Computed values

an isolated slab with 2 metal-atom layers built from bulk ferroelectric Pca21 ZrO2 in the (001) orientation (c as the polar axis, each termination takes up 2 H2O per cell of area 27 Å², terminations named for their as-cleaved polarity) was studied in PBEsol on r2SCAN+rVV10 geometries (remark: not checked against measurements), where its energy of the crystal that it was cut from relative to the bulk monoclinic (P21/c) phase equals 52.3 meV per cation. an isolated HfO2(011) slab of 5 cation layers cleaved from the bulk polar orthorhombic Pmn21 phase (indexed on a 3.4 × 5.1 × 3.8 Å cell, with 2 H2O taken up on each face per 43 Å² cell, faces named by its polarization as cut) was studied in r2SCAN on r2SCAN+rVV10 geometries (remark: not checked against measurements), where its energy of the crystal that it was cut from relative to the bulk monoclinic (P21/c) phase equals 125.0 meV per cation. a free-standing (001) slab of tetragonal (P42/nmc) Hf0.5Zr0.5O2 with 4 cation layers (3.6 × 3.6 × 5.2 Å cell setting, Hf/Zr ordered in alternate layers, 2 O removed per 26 Å² of each surface and 2 F added per atom removed) was studied in HSE06 on r2SCAN+rVV10 geometries (remark: not checked against measurements), where its energy of the crystal that it was cut from relative to the bulk monoclinic (P21/c) phase equals 124.3 meV per cation.